Crystal; Space group; expt.; Method; Bulk modulus [GPa]
B4NPAs2; P-42m; -; GFN1-xTB (tight binding); 186
rhombohedral HgZnSSe; R3m; -; MACE-MPA-0 (machine-learned potential); 53
rock-salt tantalum carbide; -; bulk modulus = 330 GPa (298 K, isothermal); DFT (PBE); 326
elpasolite CrKRb2F6; -; -; SevenNet-l3i5 (machine-learned potential); 34